Simulation summary

MS0 run on As2Ir2LaY [Pmm2], periodic 2/2 multilayer finished: density of states within about 0.4 eV of the Fermi energy = 0.573 states/eV per atom
HSE06 run on Cd2CsRbSb2 [P4mm] finished: VRH shear modulus G = 10.52 GPa, isotropic Young's modulus in the Voigt–Reuss–Hill (VRH) scheme = 26.45 GPa, second-order elastic constant C11 = 44.61 GPa, second-order elastic constant C12 = 9.60 GPa, second-order elastic constant C13 = 10.43 GPa, second-order elastic constant C33 = 21.80 GPa
r2SCAN run on CrFeNi8 [P4/n], periodic 2/2 multilayer finished: formation energy from the elements = 0.01 eV per atom
r2SCAN run on Cd2GeN4Si [I-4], periodic 1/1 multilayer finished: electron band mass = 0.22 mₑ